Calculated properties

| compound | case | theory | remark | result |
|---|---|---|---|---|
| amorphous InGaZnO4 | O atom (bonded to 1 In, 2 Ga and 1 Zn; 2.98 Å from the defect) at an O vacancy holding one H (charge -1; as H on metal; the missing O was bonded to 2 Ga and 1 Zn; nearest metals Ga at 1.6 Å, Zn at 1.6 Å, Ga at 1.9 Å, Zn at 3.6 Å and Ga at 3.8 Å) | HSE06 on r2SCAN geometries | such values missed their lab check; a learned potential made the glass; metals trap two of the electrons, and in HSE06 such forms are almost never as stable as charge +1; includes a lasting rearrangement of the glass | NQCC C_Q for ¹⁷O 3.58 MHz |
| (101) face of alpha-cristobalite SiO₂ carrying 4.9 hydroxyls per square nanometre as single silanols | C atom (in C3H7Cl3MoO; bonded to 3 H and C; one of 2 alike) of the adsorbed product of the step O-MoCl4* + iPrOH → O-MoCl3(OiPr)* + HCl (earlier: MoCl5 binds at O-H and loses Cl as HCl), coverage 0.61 per nm² | HSE06 ΔSCF on r2SCAN+rVV10 geometries | its lab check passed, but had no case like this; the product may have lower forms | C 1s core-level binding energy (CLBE, from the surface's pre-adsorption vacuum level, aligned to one measured peak) 290.46 eV |
| bare ruthenium(0001) | (diisopropylamino)silane adsorbed on a full inhibitor layer of butanethiol (bound by BuSH → C4H9S* + ½ H2; 5.7 per nm²), 1.57 nm² cell, gas at 10 Pa | transition-state theory on r2SCAN+rVV10 | not checked against measurements; with estimated vibrations | log₁₀ of the equilibrium fractional surface coverage of the undissociated molecule at 250 °C, reactions excluded -10.6 |
| bare tungsten(110) | reaction Hf(NMe2)4 → C8H23HfN4* + H* (by C-H scission; Hf(NMe2)4 = tetrakis(dimethylamido)hafnium) at a full inhibitor layer of benzenethiol (bound by PhSH → C6H5* + S* + ½ H2; 2.0 per nm²), 1.48 nm² cell | rev-vdW-DF2//r2SCAN+rVV10 | not checked against measurements; an unconfirmed saddle | ETS − E(separated reactants) -0.25 eV; ETS − EIS, with the adsorbed state as initial state (IS) 0.61 eV; change in transition-state energy on inhibition, inhibited minus uninhibited, most favourable site on each surface 2.79 eV |
| monoclinic hafnium(IV) oxide | Au interstitial defect (Auᵢ), in its lowest form at each charge | HSE06 | not checked against measurements | min eig(Pij), elastic dipole tensor, q = +1, EF − E_VBM = 0 (positive for expansion) 10.9 eV; elastic dipole P_mid (intermediate eigenvalue, positive for outward expansion of the crystal), charge +1, EF = VBM 15.0 eV; P_max(q = +1, EF = E_VBM), largest eigenvalue of the elastic dipole tensor (positive = expansion) 22.7 eV |
| RuO₄ on the fully Si–CH₃ terminated Si(111) surface | coverage 0.87 per nm², intact | r2SCAN+rVV10 | not checked against measurements; the gap nearly closes, so it's sensitive to the cell and method; at best metastable, as a reacted form is lower in r2SCAN+rVV10 | adsorption energy (negative if bound) -0.58 eV |